Compound  Symmetry  System  Method  Remark  Result  experiment
K2BaMo2O8  R-3m, rhombohedral  -  r²SCAN+rVV10  -  volume 17 A^3/atom  -
HfTiPt4Zn2  P4/mmm  -  r²SCAN  -  calculated energy gap 0.0 eV  -
DyRe2  P63/mmc  -  r²SCAN  4f levels left out  calculated energy gap 0.0 eV  -
CsGaSCl2  Pnma, orthorhombic  -  HSE06  -  volume 34 A^3/atom  -
YInBi2  P2_1/m, monoclinic  -  r²SCAN+rVV10  -  magnetic moment 0.0 μB/atom  -
Li2ThP2  P-3m1, trigonal  -  r²SCAN+rVV10  -  B0 63 GPa  -
Na4Li3Se  P4/nmm, tetragonal  -  r²SCAN  -  volume 29 A^3/atom  -
Cs2Au3Br  P-3m1  (10-13) surface  r²SCAN+rVV10  perhaps lowered by a distortion  specific surface energy 0.4 J/m2  -
SbSiTe3  R-3, rhombohedral  -  r²SCAN+D4  -  ΔHf -0.1 eV atom⁻¹  -
K4Tl8La4SeS11  Pm, monoclinic  -  r²SCAN  -  r2SCAN electronic dielectric constant 5.58  -
(11-2) Ta2W3Si10 surface  C2/m, monoclinic  -  r²SCAN  -  work function 5.0 eV  -
DyNi4B  P6/mmm, hexagonal  -  r²SCAN  4f moments left out  magnetic moment 0.0 μB/atom  saturation moment per atom 1.37 μB
Co3Ti15N11  P4/mmm, tetragonal  -  r²SCAN  -  width of the spectral range with hyperbolic behavior 0.00 eV; CIELAB chroma C*ab 9; CIE 1976 lightness (L*) 71; a* (redness/greenness) 6; colour coordinate b* 6; minimum plasma energy over polarizations 1.32 eV  -
Sr4TiTa3O12  Cmmm, orthorhombic  -  r²SCAN  -  mass per unit volume 7.32 g/cm³; formation energy ΔEcp relative to the most competing phases 33 meV atom⁻¹; cohesive energy per atom 6.73 eV atom⁻¹; electronic DOS g(EF) 0.22 per eV per atom  -
In4O  P-3m1, trigonal  spin-orbit: if heavy  anisotropic Eliashberg theory in r²SCAN  -  anisotropic Eliashberg Tc with the r2SCAN functional (incl. SOC correction, if any) 3.8 K  -
Sc4SbTe3  I4/mmm  -  r²SCAN+rVV10  -  B0 70 GPa  -